Formula, System, Theory, Remark, Result
H/Ge(100)-(2×1) at one H per dimer atom, "reaction Ge-H* + SiCl4 → Ge-Cl* + SiHCl3, 1.28 nm² supercell", HSE06-D3(BJ)//r2SCAN+rVV10, r2SCAN+rVV10 missed its lab check on barriers, "ETS − EIS, with the adsorbed state as initial state (IS) 1.43 eV; ETS − E(separated reactants) 0.93 eV"
a-HfO2 slab with 6.7 surface OH per nm², "reaction GeCl4 → GeCl3* + Cl*, 1.19 nm² supercell", rev-vdW-DF2//r2SCAN+rVV10, r2SCAN+rVV10 missed its lab check on barriers; a higher saddle may lie on the way; a lower path may exist; one patch of a glass that a learned potential made, "ETS − EIS, with the adsorbed state as initial state (IS) 0.63 eV; ETS − E(separated reactants) -0.37 eV"
"Si(110), with one H on each top Si atom", "reaction Si-H* + Hf(NEtMe)4 → Si-NEtMe* + HfH(NEtMe)3 (Hf(NEtMe)4 = tetrakis(ethylmethylamido)hafnium), 1.25 nm² cell", optB88-vdW//r2SCAN+rVV10, "r2SCAN+rVV10 missed its lab check on barriers; crowded by its periodic images; from a constrained structure, not a true saddle", "ETS − EIS, with the adsorbed state as initial state (IS) 1.51 eV"
bare (111) face of copper, "reaction Ru(PhEt)(Et-chd) → C16H21Ru* + H* (by C-H scission; Ru(PhEt)(Et-chd) = (1-ethyl-1,4-cyclohexadiene)(ethylbenzene)ruthenium), 1.48 nm² supercell", rev-vdW-DF2//r2SCAN+rVV10, r2SCAN+rVV10 missed its lab check on barriers; a lower path may exist, "ETS − EIS, with the adsorbed state as initial state (IS) 1.27 eV; ETS − E(separated reactants) 0.34 eV"
bare TiN(100) slab, "reaction RuCpEt(CO)2 → C9H9O2Ru* + H* (by C-H scission, with the H going to the surface's N; RuCpEt(CO)2 = dicarbonyl(cyclopentadienyl)(ethyl)ruthenium), 1.16 nm² supercell", RPBE//r2SCAN+rVV10, r2SCAN+rVV10 missed its lab check on barriers, "ETS − EIS, with the adsorbed state as initial state (IS) 1.30 eV; ETS − E(separated reactants) 1.77 eV"
bare TiC(100), "reaction [C4H9S]* + Hf(NMe2)4 → NMe2* + [C4H9S]Hf(NMe2)3 (Hf(NMe2)4 = tetrakis(dimethylamido)hafnium) at a full inhibitor layer of butanethiol (bound by BuSH → C4H9S* + H*; 2.5 per nm²), less one molecule per cell,, 1.21 nm² cell", optB88-vdW//r2SCAN+rVV10, "not checked against measurements; crowded by its periodic images; from a constrained structure, not a true saddle", "ETS − EIS, with the adsorbed state as initial state (IS) 1.41 eV"
bare (0001) face of ruthenium, "reaction MoO2(acac)2 → MoO(acac)2* + O* (MoO2(acac)2 = bis(acetylacetonato)dioxomolybdenum), 1.57 nm² supercell", RPBE//r2SCAN+rVV10, r2SCAN+rVV10 missed its lab check on barriers; a bond of the adsorbed molecule is much longer than in the gas; an unconfirmed saddle, "ETS − EIS, with the adsorbed state as initial state (IS) 0.21 eV"
"methylated amorphous SiO2 (a model of SiOCH), with 2.8 Si-CH3 and 1.4 OH per nm², carrying the product of Mo(CO)6 → Mo(CO)5* + CO", "reaction Mo(CO)5* + H2 → Mo(CO)5(H2) (which leaves the surface), 1.45 nm² supercell", optB88-vdW//r2SCAN+rVV10, not checked against measurements; one patch of a glass that a learned potential made; the slab may have a lower form, "ETS − EIS, with the adsorbed state as initial state (IS) 0.51 eV; ETS − E(separated reactants) 0.35 eV; final-state energy with products adsorbed, relative to reactants at infinite separation 0.00 eV; ΔEr for non-interacting reactants going to non-interacting products 0.61 eV; energy required to desorb the gaseous product 0.62 eV"
bare (110) face of molybdenum, "reaction MoCl5 → MoCl4* + Cl* at a full inhibitor layer of octylphosphonic acid (bound by OctPO3H2 → PC8H18O3* + ½ H2; 5.9 per nm²), 1.54 nm² supercell", rev-vdW-DF2//r2SCAN+rVV10, "not checked against measurements; from a constrained structure, not a true saddle; the adsorbed precursor is ionized, so this holds only at about one per cell", "ETS − EIS, with the adsorbed state as initial state (IS) 8.41 eV"
bare (111) face of platinum, "reaction Ru(acac)3 → C15H20O6Ru* + H* (by C-H scission; Ru(acac)3 = tris(acetylacetonato)ruthenium), 1.67 nm² supercell", r2SCAN+rVV10, this method missed its lab check on barriers; its electronic state is in doubt; the adsorbed molecule has a nearly broken bond, "ETS − EIS, with the adsorbed state as initial state (IS) 1.32 eV"
"β-Si3N4(0001) (surface coverage per nm²: 6.0 Cl, 6.0 NH)", "reaction N-H* + RuO4 → N-RuO3(OH)*, 1.50 nm² supercell", r2SCAN+rVV10, this method missed its lab check on barriers, "ETS − EIS, with the adsorbed state as initial state (IS) 3.02 eV; ETS − E(separated reactants) 2.74 eV"
hydroxyl-covered wurtzite ZnO(0001) (bridging OH coverage 5.6 nm⁻²), "reaction MoCl5 → MoCl4* + Cl* at a full inhibitor layer of aniline (bound by aniline + OH* → C6H6N* + H2O; 4.9 per nm²), 1.44 nm² supercell", r2SCAN+rVV10, "not checked against measurements; a structure isn't fully relaxed; from a constrained structure, not a true saddle; the adsorbed precursor is ionized, so this holds only at about one per cell; the polar slab has an unscreened field", "ETS − EIS, with the adsorbed state as initial state (IS) 7.18 eV"